1. cubic Sr₂ZnMoO₆, -3% biaxial strain in the (110) plane: LAK (remark: doubtful) CBM effective mass 1.68 mₑ
2. Sn2Ge2P2IBr, sheet, -1.5% biaxial strain in its plane: GGA-PBEsol CBM effective mass 0.23 mₑ